Computed values

When the reaction O-H* + Hf(NEtMe)4 → O-Hf(NEtMe)3* + HNEtMe (Hf(NEtMe)4 = tetrakis(ethylmethylamido)hafnium) at a full inhibitor layer of (dimethylamino)trimethylsilane (bound by SiMe3(NMe2) + H* → SiC3H9* + C2H7N; 2.5 per nm²), less one molecule per cell, on a-HfO2 with an OH site density of 6.7 sites/nm² (1.19 nm² cell, gas at 10 Pa) is calculated with transition-state theory on rev-vdW-DF2//r2SCAN+rVV10 (remark: not checked against measurements; crowded by its periodic images; one patch of a glass that a learned potential made; the top may be a constrained point on the way into the layer; with estimated vibrations), the activation energy for reaction out of the adsorbed state from the Arrhenius equation at 250 °C is 0.86 eV and the log10[k(250 °C)/s⁻¹] for the adsorbed precursor state reacting is -0.3.
We ran PBEsol ΔSCF on r2SCAN+rVV10 geometries on a surface Co atom (bonded to 9 Co, and to N of the adsorbate; 0.2 Å above the adsorbate-free surface's top heavy atom) beside the adsorbed product of the step aniline → NHPh* + H* (aniline dissociates at a bond to H) on adsorbate-free Co (0001) facet (coverage 1.19 per nm²) (remark: its lab check passed, but had no case like this; the product may have lower forms; about the mean of a spin-split line) and found that its Co 2p3/2 CLS relative to the substrate component is -0.09 eV.
When the point defect Re_Ga in AsGa (net spin 1 μB at charge +1 and 0 μB at charge 0) is calculated with HISS (remark: such values missed their lab check), the emission FWHM at 0 K for electron capture in charge state +1 is 0.11 eV and the PL FWHM (0 K, hole capture, initial charge 0) is 0.10 eV.
When gaseous GeH2(CO) (name: carbonyldihydridogermanium) is calculated with ωB97M-V//ωB97X-D3(BJ), the contribution of germanium 4p atomic orbitals to the molecular orbital that loses an electron on vertical ionization is 54 %, the contribution of germanium 4s atomic orbitals to the molecular orbital that loses an electron on vertical ionization is 20 %, the contribution of hydrogen 1s atomic orbitals to the molecular orbital that loses an electron on vertical ionization is 14 %, the contribution of carbon 2p atomic orbitals to the molecular orbital that loses an electron on vertical ionization is 5 %, the contribution of oxygen 2p atomic orbitals to the molecular orbital that loses an electron on vertical ionization is 4 % and the hole-orbital RMS radius (vertical ionisation) is 1.7 Å.
When substitutional W at a lattice site 3.9 Å below the stepped Ru(10-15) surface is calculated with rev-vdW-DF2, the h_W above the clean-surface top atomic plane is -3.86 Å, the deviation of the tungsten atom from the regular lattice position is 0.03 Å, the shortest W–Ru distance is 2.66 Å, the atoms-in-molecules (AIM) charge of tungsten is 0.82 e and the Δr_max (host atoms) is 0.04 Å.
When wurtzite AlN with Lu on 16.7% of the cation sites ((0001) film at 0% biaxial strain, one quasi-random Al40Lu8N48 cell, single domain) is calculated with DFT (LDA) (remark: the same calculation in r2SCAN+rVV10 missed its lab check), the out-of-plane d33,f of a substrate-clamped film is 7.25 pm/V.
We ran PBEsol on r2SCAN geometries on the midpoint of the slip by 1/2[1-11] on (110) in a random bcc Mo0.667Re0.333 alloy (without segregation) (remark: not checked against measurements) and found that its generalized stacking fault energy (GSFE) is 1111 mJ/m².
When the reaction butanal → C4H8O(CH3)* (in which the surface's Si-C bond parts, with what it took from the surface in brackets) on SiOCH model surface of methylated a-SiO2 (2.8 Si-CH3/nm², 1.4 OH/nm²) (1.45 nm² cell, gas at 10 Pa) is calculated with transition-state theory on optB88-vdW//r2SCAN+rVV10 (remark: r2SCAN+rVV10 missed its lab check on sticking probabilities; one patch of a glass that a learned potential made; the slab may have a lower form; with estimated vibrations), the log10 of the site-normalized net reaction rate in s⁻¹ at 150 °C, with competing channels neglected is -23.9, the log10 of the site-normalized net reaction rate in s⁻¹ at 250 °C, with competing channels neglected is -19.5, the log10 of the site-normalized net reaction rate in s⁻¹ at 350 °C, with competing channels neglected is -16.5 and the log10 of the site-normalized net reaction rate in s⁻¹ at 450 °C, with competing channels neglected is -14.3.
We ran PBEsol on rescaled r2SCAN geometries on a free-standing 1.42 nm thick (100) film of Mo (Im-3m) (9 atomic layers) (remark: not checked against measurements) and found that its per-atom excess energy E_exc vs. bulk (0 K) is 0.490 eV atom⁻¹ and its surface excess energy based on nominal area at 0 K is 3.61 J m⁻².
When interstitial H in amorphous In-Ga-Zn oxide (In:Ga:Zn = 2:1:3) (Fermi level at the conduction band minimum, against ½H2) is calculated with HSE06 (relaxed in HSE06) (remark: a learned potential made the glass; the activation energy is too high, to judge by measurements), the standard deviation over samples of the minimum E_form plus long-range migration barrier, charge state +1 is 0.11 eV.
We ran HSE06+rVV10 on r2SCAN+rVV10 geometries on Pd adatom on free-standing 1L 1H-MoSe2 with a V_Mo + 3V_Se defect complex of adjacent sites, cut from the upper face (remark: not checked against measurements; leaving the opening costs more; this method shows no barrier at that structure) and found that its through-sheet diffusion barrier from below, starting at the landing site is -0.03 eV.
We ran DFT-r2SCAN on the point defect W_i in N2OSi2 (No. 36) (remark: the spin is unsure; a lower state may be missing) and found that its W local moment for q = +2 (PAW sphere) is 1.66 μB, its W local moment for q = +1 (PAW sphere) is 2.47 μB, its W local moment for q = 0 (PAW sphere) is 1.61 μB, its W local moment for q = -1 (PAW sphere) is 0.89 μB and its W local moment for q = -3 (PAW sphere) is 0.78 μB.